Simulation summary

1. dizirconium silicide (Zr₂Si) (I4/mcm), exactly stoichiometric: PBEsol + transition-state theory with r2SCAN vibrations (remark: the same calculation in r2SCAN missed its lab check on diffusion in compounds; a lower path may exist) E_a(Si, ∥ c, 300 °C) for net transport, non-tracer 4.05 eV, log₁₀ of the c-axis Si diffusivity for net mass transport (not the tracer diffusivity) in cm²/s at 100 °C -54.9, log₁₀ of the c-axis Si diffusivity for net mass transport (not the tracer diffusivity) in cm²/s at 300 °C -35.8, log₁₀ of the c-axis Si diffusivity for net mass transport (not the tracer diffusivity) in cm²/s at 400 °C -30.5
2. Sn substituting for Ru at the Σ3 (112)[11̄0] symmetric tilt grain boundary in RuAl with the CsCl structure, area per solute atom of 0.87 nm²: r2SCAN meta-GGA (remark: not checked against measurements; the host has moments that may be an artifact) segregation energy at the most stable site, relative to a substitutional site in bulk RuAl (negative = favorable segregation) -0.60 eV
3. MgAl2O4 spinel (Fd-3m), interstitial Cu: HSE06 hybrid DFT (remark: a lower state may be missing; this method missed its lab check on levels) emission FWHM at room temperature for electron capture in charge state +2 0.84 eV
4. gaseous As(vinyl), name: vinylarsenic: ωB97X-D3(BJ) Hirshfeld charge of the arsenic atom 0.08 e, Hirshfeld group charge q(CH=CH₂) -0.08 e, unpaired spin population on arsenic from Hirshfeld analysis 1.73, Hirshfeld spin on the vinyl (C2H3) fragment 0.27
5. aqueous cleavage of the Si-O bond of Si(CH2Cl)(OH)2-OSiH3 (a cluster model of a low-k film or a silane's monolayer) by HF2⁻, with 3 extra explicit water molecules and 1 M etchant, via an associative route: LC-ωPBE-D3(BJ)/SMD//B3LYP-D4 (remark: this method missed its lab check; the change with temperature is unreliable) log10 of the per-bond transition state theory rate in s⁻¹ at 80 °C in 1 M etchant 2.1
6. adsorbate layer of N(CH₃)₂ on TaSi₂(101̄2) with Si termination, periodic surface cell of 1.53 square nanometres: r2SCAN+rVV10//rev-vdW-DF2 (remark: not checked against measurements) average formation energy per adsorbate at a coverage of 0.7 nm⁻², relative to gas-phase CH₄, NH₃ and H₂ 0.73 eV, average formation energy per adsorbate at a coverage of 1.3 nm⁻², relative to gas-phase CH₄, NH₃ and H₂ 0.77 eV, average formation energy per adsorbate at a coverage of 2.0 nm⁻², relative to gas-phase CH₄, NH₃ and H₂ 0.79 eV, average formation energy per adsorbate at a coverage of 2.6 nm⁻², relative to gas-phase CH₄, NH₃ and H₂ 0.95 eV, average formation energy per adsorbate at a coverage of 3.9 nm⁻², relative to gas-phase CH₄, NH₃ and H₂ 1.12 eV
7. cleavage of the Si–Si bond in the Si cluster model Si(OH)₃-SiH₂OH by aqueous OH⁻, with 3 extra explicit water molecules and 1 M etchant, via an associative route: ωB97M-V/SMD//B3LYP-D4 (remark: this method missed its lab check) ΔG‡(25 °C, largest rise from reactants or any earlier minimum) 45.2 kJ mol⁻¹, log10 of the per-bond transition state theory rate in s⁻¹ at 25 °C in 1 M etchant 4.9, log k_2 (Eyring, per bond, k_2 in M⁻¹ s⁻¹, 25 °C, infinite dilution) 7.8
8. low-density a-InGaZnO₄ (5.53 g/cm³) with interstitial H, averaged over samples: HSE06 + transition-state theory with r2SCAN prefactors (remark: a learned potential made the glass; the activation energy is too high, to judge by measurements) common logarithm of the defect's effective diffusion coefficient in cm² s⁻¹, 100 °C, E_F = E_C, trapping at charge -1 included -19.0, common logarithm of the defect's effective diffusion coefficient in cm² s⁻¹, 200 °C, E_F = E_C, trapping at charge -1 included -15.3, common logarithm of the defect's effective diffusion coefficient in cm² s⁻¹, 300 °C, E_F = E_C, trapping at charge -1 included -13.0, common logarithm of the defect's effective diffusion coefficient in cm² s⁻¹, 400 °C, E_F = E_C, trapping at charge -1 included -11.3